DFT results

monoclinic Ga₂O₃, sodium on the gallium site, minimum-energy configuration at every charge state by HSEsol (remark: not checked against measurements) → acceptor ionization energy (0/-) 1.46 eV, ∂(ε(0/-1) − E_VBM)/∂P 3 meV/GPa, ∂(E_CBM − ε(0/-1))/∂P 41 meV/GPa
HfZrO4 (P-1), C on O's site, an ordered alloy, on the 2i site with 1 Hf + 2 Zr + 1 O neighbours at a mean 2.20 Å by HSE06 hybrid DFT (remark: an unsure finite-size correction; the host's gap may be too narrow) → (6+/4+) transition level above the valence band 2.36 eV, (6+/4+) transition level below the conduction band 3.09 eV
ZnInGaO₄ (R3m), gold on the zinc site by HSE06 hybrid DFT (remark: spin-orbit coupling matters here, and is left out; less sure for a partly filled d or f shell; the host's gap may be too narrow) → (2+/+) double donor level above the valence band 0.38 eV, (2+/+) double donor level below the conduction band 2.66 eV, (+/0) donor level above the valence band 1.99 eV, donor ionization energy (+/0) 1.04 eV, acceptor ionization energy (0/-) 2.41 eV, (0/-) acceptor level below the conduction band 0.62 eV
substitutional vanadium at the W site with an adjacent H adatom in free-standing monolayer 2H-WS₂ by dielectric-dependent range-separated hybrid r2SCAN (remark: the same atoms are lower as another defect; a charge is only barely stable; such values missed their lab check) → (+/0) donor level above the valence band 0.09 eV, donor ionization energy (+/0) 2.84 eV, (+1/0) charge transition level relative to the vacuum level -6.34 eV
zinc-blende ZnSe, fluorine on the selenium site by DD-RSH-CAM (remark: this method missed its lab check) → (+/-) transition level above the valence band 2.39 eV, (+/-) transition level below the conduction band 0.69 eV
α-quartz SiO2 (P3221), interstitial Pt by HSE06 hybrid DFT (remark: a lower state may be missing; spin-orbit coupling matters here, and is left out; less sure for a partly filled d or f shell; the host's gap may be too narrow; this method missed its lab check) → (2+/+) double donor level above the valence band 1.67 eV, (2+/+) double donor level below the conduction band 6.15 eV, (+/0) donor level above the valence band 3.59 eV, donor ionization energy (+/0) 4.23 eV, (0/2-) transition level above the valence band 6.25 eV, (0/2-) transition level below the conduction band 1.57 eV
extra Ga atom in amorphous hydrogenated SiC (SiC:H) containing 42% H, energetically preferred site of each cell, arithmetic mean over cells by r2SCAN meta-GGA (remark: not checked against measurements; the glass is a bond-switching model) → (+/0) donor level above the valence band 1.15 eV
ZrO2 (Pca21), P on O's site, on the 4a site with 3 Zr + 1 O neighbours at a mean 2.23 Å by r2SCAN with HSE06 band edges (remark: an unsure finite-size correction; the host's gap may be too narrow; this method missed its lab check) → (5+/3+) transition level above the valence band 2.51 eV, (5+/3+) transition level below the conduction band 2.99 eV
α-GeTe (R3m), chlorine interstitial defect by r2SCAN+rVV10 with HSE06 band edges + a hydrogenic model with r2SCAN's band mass (remark: a lower state may be missing; the guest may have taken a host atom's site; spin-orbit coupling matters here, and is left out; this method missed its lab check) → acceptor ionization energy (0/-) 0.00 eV, (0/-) acceptor level below the conduction band 0.72 eV
Pb_Se in free-standing monolayer 2H-WSe₂ by rev-vdW-DF2 (remark: such values missed their lab check) → (+/0) donor level above the valence band 0.15 eV, donor ionization energy (+/0) 1.45 eV, (+1/0) charge transition level relative to the vacuum level -5.17 eV, acceptor ionization energy (0/-) 1.10 eV, (0/-) acceptor level below the conduction band 0.50 eV, (0/-1) charge transition level relative to the vacuum level -4.21 eV
additional aluminum atom in the amorphous HfSiO₄ matrix, energetically preferred site of each cell, arithmetic mean over cells by r2SCAN meta-GGA (remark: not checked against measurements; a learned potential made the glass; a charge between them is left out, as it didn't stay on the guest) → (3+/+) transition level above the valence band 3.31 eV
free-standing MoSi₂N₄ monolayer with N at the Si site by rev-vdW-DF2 (remark: an unsure charge correction; such values missed their lab check) → (-/2-) double acceptor level above the valence band 1.98 eV, (-/2-) double acceptor level below the conduction band -0.21 eV, (-1/-2) charge transition level relative to the vacuum level -3.60 eV